Task: estimate the HSE06 ΔSCF on r2SCAN geometries result for an In atom (with a share of the trapped electrons; neighbours O at 2.13, 2.14, 2.18 and 2.19 Å; nearest metal Ga at 2.66 Å; 2.27 Å from the defect) at an O vacancy holding one H (charge -1; as H on metal; the missing O was bonded to 1 In and 2 Ga; nearest metals Ga at 1.6 Å, Ga at 1.8 Å, In at 2.3 Å, Zn at 3.2 Å and Zn at 3.2 Å) in low-density non-crystalline InGaZnO4 (mass density 4.75 g/cm³) (remark: not checked against measurements; a learned potential made the glass; metals trap two of the electrons, and in HSE06 such forms are almost never as stable as charge +1; without the cell's charged background, about 0.2 eV higher per unit of positive charge).
Answer: indium 3d core-level binding energy minus its mean value in the film without defects -0.14 eV